First-principles data

Compound	Space group	Case	Functional	Remark	Result
BiSbSSe2	Pm, no. 6	-	vdW-DF-cx	-	volume 26.5 Å3/atom
CuInSn	P42/mmc	-	PBEsol	-	formation enthalpy -0.03 eV per atom
HfW2TiO8	Cmm2	neutral H interstitial, 24-atom cell, from the pure elements	r2SCAN	-	E_form 1.08 eV
BaNiO2	P3121, no. 152	-	rigid-ion Morse (force field)	-	Voigt–Reuss–Hill shear modulus 27.62 GPa; Hill-averaged Young's modulus 73.72 GPa; elastic stiffness c11 113.6 GPa; elastic stiffness c12 62.70 GPa; elastic stiffness c13 57.00 GPa; elastic stiffness c33 93.04 GPa
ScFe4Ga	F-43m, no. 216	neutral Vac_Sc center, supercell of 24 atoms	r2SCAN	-	N(E) within ~0.4 eV of EF 0.733 states/eV per atom; near-EF spin polarization -37.81 %; total spin moment ms of the cell 37.3 μB; maximum spin magnetic moment on a single atom 2.627 μB
MgRhCu2	P4/mmm, no. 123	neutral Vac_Mg center, pure-element reservoirs, 32-atom supercell	PBEsol	-	E_form 2.81 eV
ScZn2Ge	P4/mmm, no. 123	-	PBEsol	-	N(E) within ~0.4 eV of EF 0.302 states/eV per atom
Cu4Hf2Se5S	Pm, no. 6	-	B1WC	doubtful: it includes the strain energy of another functional's geometry	enthalpy of mixing ΔH_mix from the P21/m end members Cu2HfS3 and Cu2HfSe3 -0.366 meV per atom